Calculated properties

- fluorinated m-ZrO₂(1̄11) with 18.0 F/nm², reaction ZrBr2* + F* + HBr(g) → ZrBr3* + HF(g) at a top Zr atom (originally bonded to 6 F; already out on the surface, 6.4 Å from its lattice site), in a rebuilt form of the surface, 1.33 nm² cell: r²SCAN+rVV10 (remark: not checked against measurements; the surface has many rebuilt forms, and lower ones may exist; the surface is metastable, as it has a lower form) ligand uptake energy (negative = exothermic) 0.24 eV
- α-phase PdCl₂(110), reaction Pd* + Cl* + HBr(g) → PdBr* + HCl(g) at a top Pd atom (originally bonded to 4 Cl), 1.55 nm² cell: RPBE//r²SCAN+rVV10 (remark: not checked against measurements) ligand uptake energy (negative = exothermic) -0.24 eV
- amorphous-phase AlF₃, reaction Al* + CO(g) → Al(CO)* at a top Al atom (originally bonded to 5 F), 1.39 nm² cell: r²SCAN+rVV10 (remark: not checked against measurements; a state may be metastable; one site of one small amorphous model) ligand uptake energy (negative = exothermic) -0.12 eV
- fluorinated α-Al2O3(0001), with 10.2 F per nm², reaction Al(NMe3)* + NMe3(g) → Al(NMe3)2* at a top Al atom (originally bonded to 3 F and 3 O), in a rebuilt form of the surface, 1.37 nm² cell: r²SCAN+rVV10 (remark: not checked against measurements; a state may be metastable; the surface has many rebuilt forms, and lower ones may exist) ligand uptake energy (negative = exothermic) -0.33 eV
- LaCl₃ (101̄0) surface, reaction La* + Cl* + HBr(g) → LaBr* + HCl(g) at a top La atom (originally bonded to 8 Cl), 1.96 nm² cell: HSE06-D3(BJ)//r²SCAN+rVV10 (remark: not checked against measurements) ligand uptake energy (negative = exothermic) -0.14 eV
- amorphous-phase ZrF₄, reaction Zr(NMe2)* + F* + Ga(NMe2)3(g) → Zr(NMe2)2* + GaF(NMe2)2(g) at a top Zr atom (originally bonded to 6 F), 1.39 nm² cell: RPBE//r²SCAN+rVV10 (remark: not checked against measurements; a state may be metastable; one site of one small amorphous model) ligand uptake energy (negative = exothermic) 1.05 eV
- β-Si3N4(0001) with 6.0 F and 6.0 NH per nm², reaction Si* + F* + Zn(C2H5)2(g) → Si(C2H5)* + ZnF(C2H5)(g) at a top Si atom (originally bonded to 3 N and 1 F), 1.50 nm² cell: RPBE//r²SCAN+rVV10 (remark: not checked against measurements) ligand uptake energy (negative = exothermic) 0.63 eV
- fluorinated anatase TiO₂(101) at 10.3 F/nm², reaction Ti(NMe2)* + F* + HNMe2(g) → Ti(NMe2)2* + HF(g) at a top Ti atom (originally bonded to 4 O and 2 F), 1.16 nm² cell: r²SCAN+rVV10 (remark: not checked against measurements; a state may be metastable) ligand uptake energy (negative = exothermic) 1.12 eV
- ZnF₂ (110) surface, reaction Zn* + en(g) → Zn(en)* (en = ethylenediamine) at a top Zn atom (originally bonded to 5 F), 1.65 nm² cell: RPBE//r²SCAN+rVV10 (remark: not checked against measurements) ligand uptake energy (negative = exothermic) -1.56 eV
- HfF₄ (1̄11) surface, reaction Hf(Me2amd)* + F* + H(Me2amd)(g) → Hf(Me2amd)2* + HF(g) (Me2amd = N,N'-dimethylacetamidinate) at a top Hf atom (originally bonded to 6 F), 1.78 nm² cell: ωB97M-V//r²SCAN+rVV10 (remark: not checked against measurements) ligand uptake energy (negative = exothermic) -0.11 eV
- CdF₂ (111) surface, reaction Cd(OCH3)* + F* + Si(CH3)3(OCH3)(g) → Cd(OCH3)2* + SiF(CH3)3(g) at a top Cd atom (originally bonded to 7 F), 1.50 nm² cell: ωB97M-V//r²SCAN+rVV10 (remark: not checked against measurements; a state may be metastable) ligand uptake energy (negative = exothermic) -0.19 eV
- LiF (100) surface, reaction Li* + F* + CH3SH(g) → Li(SCH3)* + HF(g) at a top Li atom (originally bonded to 5 F), 1.18 nm² cell: HSE06-D3(BJ)//r²SCAN+rVV10 (remark: not checked against measurements) ligand uptake energy (negative = exothermic) 1.22 eV
- PbF₂ (β polymorph), (111) surface, reaction Pb* + pyridine(g) → Pb(py)* (py = pyridine) at a top Pb atom (originally bonded to 7 F), 1.35 nm² cell: rev-vdW-DF2//r²SCAN+rVV10 (remark: not checked against measurements) ligand uptake energy (negative = exothermic) -0.54 eV
- GaF₃(011̄2) surface at a six-coordinate site, reaction Ga(HCOO)2* + F* + HCOOH(g) → Ga(HCOO)3* + HF(g) at a top Ga atom (originally bonded to 6 F), 2.01 nm² cell: RPBE//r²SCAN+rVV10 (remark: not checked against measurements; a state may be metastable) ligand uptake energy (negative = exothermic) 0.70 eV